Task: estimate the transition-state theory with Eckart tunneling on ωB97M-V//ωB97X-D3(BJ) result for the gas-phase reaction Si(OCH3)3(CH2CH2CH3) + cyclo[CH2SiH2CH2SiH2] → Si(OCH3)2(CH2CH2CH3)(CH2SiH2CH2SiH2OCH3) (second reactant: a molecular model of a carbosilane ring of two Si; surface modeled: a low-k organosilicate) (remark: not checked against measurements).
Answer: log₁₀ reaction probability per collision (100 °C, high-pressure limit) -28.3, log₁₀ reaction probability per collision (200 °C, high-pressure limit) -23.9, log₁₀ reaction probability per collision (300 °C, high-pressure limit) -21.0 and log₁₀ reaction probability per collision (400 °C, high-pressure limit) -18.9

Q: What does DFT-r2SCAN give for a silver-for-carbon substitution in TiC (titanium carbide) (No. 225)?
A: The net Bader charge of silver is -0.56 e, the Ag magnetic moment is 0.0 μB, the Ω_rel is 15.6 Å3, the nearest Ag–Ti separation is 2.43 Å and the nearest Ag–C separation is 3.06 Å.

Q: What does r2SCAN + T-matrix and Boltzmann transport give for an iridium-for-carbon substitution in zinc-blende silicon carbide ([defect] = 1×10²⁰ cm⁻³, q = +1, ignoring scattering from mobile carriers) (remark: this method missed its lab check on dopants that give free carriers)?
A: The phonon thermal conductivity at 300 K with the defect's mass mismatch but unchanged force constants is 166 W/mK.

Q: What does ωB97M-V//PBE0-D3(BJ) give for gaseous Co(allyl)(CO)3?
A: The electronic ground-state spin multiplicity is 1.

Q: What does r2SCAN + Boltzmann transport give for Cu1 Ni2 Ti1 (No. 59) (axes labelled so that a is shorter than b) (remark: this method missed its lab check)?
A: The ρph along the a axis at 373 K is 13.5 μΩ·cm, the electron-phonon resistivity at 373 K along [010] is 16.1 μΩ·cm, the c-axis phonon-limited resistivity at 373 K is 36.2 μΩ·cm and the directionally averaged electron-phonon resistivity at 373 K is 18.3 μΩ·cm.

Task: estimate the DFT-r2SCAN result for wurtzite BeO with Zn on 8.33% of the cation sites (stress-free, one quasi-random Be44Zn4O48 cell) (remark: not checked against measurements).
Answer: longitudinal bulk acoustic wave velocity along the c axis, open circuit 11.48 km s⁻¹

Task: estimate the r2SCAN with a full core hole result for an O atom (neighbours Ga at 1.81 Å (which has 4 O), In at 2.04 Å (5 O), In at 2.17 Å (6 O)) in amorphous In-Ga-Zn-O (In:Ga:Zn = 1:1:2) (lower-energy rearrangement of defect-free quenched sample 4, with a broadening of 1 eV, photon energies calibrated to the peak measured for ZnO) (remark: not checked against measurements; a learned potential made the glass).
Answer: peak absorption cross section at the oxygen K edge (1st peak out of 3) 0.92 Mb, cross section at the 2nd of 3 maxima in the O K-edge NEXAFS 0.80 Mb and photoabsorption cross-section σ at the 3rd of 3 O K-edge peaks 0.81 Mb

Task: estimate the DFT-HSE06 result for polar orthorhombic (Pca21) HfO2 with Eu on 12.5% of the cation sites and compensating vacancies on 3.12% of the O sites (stress-free, one quasi-random Hf28Eu4O62 cell).
Answer: mean strain-clamped static permittivity, electronic plus ionic 22.0, clamped static relative permittivity along a (long axis) 19.1, static dielectric tensor component ε22 at constant strain 22.4 and clamped static relative permittivity along the polar axis c 24.4

Q: What does RPBE//rev-vdW-DF2 give for the elementary step AlH(CH3)Br* → AlH(CH3)* + Br* on the Al-terminated (110) surface of γ-TiAl?
A: The activation energy from the adsorbed reactant is 0.16 eV and the apparent activation energy relative to the gas-phase reactant is -1.06 eV.

Task: estimate the r2SCAN-D4//ωB97X-D3(BJ) result for the gas-phase abstraction Pt(CH3)2(CO)2 + H → Pt(CH2)(CH3)(CO)2 + H2 (remark: the same calculation in ωB97M-V missed its lab check on transition metals' reaction enthalpies).
Answer: ΔHr(T = 298 K) -41.6 kJ/mol

Task: estimate the DFT-r2SCAN result for an O atom (bonded to 2 In, 1 Ga and 1 Zn; 3.82 Å from the defect) at an O vacancy (charge 0; the missing O was bonded to 3 In and 1 Ga; nearest metals In at 1.5 Å, In at 2.1 Å, In at 2.4 Å, Ga at 2.8 Å and In at 3.7 Å) in amorphous InGaZnO4 generated with a cooling rate of 270 K/ps (remark: such values missed their lab check; a learned potential made the glass).
Answer: ¹⁷O quadrupole coupling C_Q (eQV_zz/h) 3.51 MHz and η (EFG) 0.37

Q: What does r2SCAN+rVV10 give for Ce-doped polar orthorhombic Hf0.5Zr0.5O2 (Pca2₁) with Ce on 6.25% of cation sites (coherently strained (111) film, +1% biaxial, disorder represented by one Hf15Zr15Ce2O64 quasirandom cell, single ferroelectric domain, 1-axis long, 3-axis parallel to the fluorite-referenced polarization) (remark: not checked against measurements)?
A: The elastic stiffness constant C44 is 87 GPa, the elastic stiffness constant C55 is 81 GPa and the elastic stiffness constant C66 is 119 GPa.